First-principles data

Crystal; System; Theory; Remark; Result
HfO2(-111) (monoclinic, fluorinated, F coverage 18.3 nm⁻²); "N atom (bonded to 2 C and Sn; one of 2 alike) of intact adsorbed Sn(NMe2)4, coverage 0.76 per nm²"; r2SCAN ΔSCF on r2SCAN+rVV10 geometries; "its lab check passed, but had no case like this; the surface is metastable, as it has a lower form; a bond of the surface opens"; core-level N 1s binding energy (from the vacuum level of the adsorbate-free surface, calibrated to one measured line) 405.63 eV
α-cristobalite SiO2(101) slab carrying 4.9 OCH3 per nm² of surface; "surface C atom (bonded to 3 H, and to Cl of the adsorbate; 0.4 Å above the adsorbate-free surface's top heavy atom) beside reacted SiCl4 (split into Cl3Si (on O) and CH3Cl (with CH3 from the slab, with no bond to the surface)), coverage 0.61 per nm²"; r2SCAN+rVV10; other products may be lower; "bond length C-H 1.09 Å; bond length C-Cl (to the adsorbate) 1.79 Å"